First-principles data

Crystal  Space group  Functional  Result
In3SbS6  P21/m, #11  DFT-PBEsol  electron effective mass 0.36 electron masses
Mg4In5Ga  P-1  PET-OMat-S (machine-learned potential)  shear modulus (Hill average) 4.82 GPa; Young's modulus (Hill average) 13.93 GPa; Poisson's ratio (Hill average) 0.444; longitudinal speed of sound in a polycrystal 3.030 km/s; transverse speed of sound in a polycrystal 0.959 km/s; elastic Debye temperature 113.6 K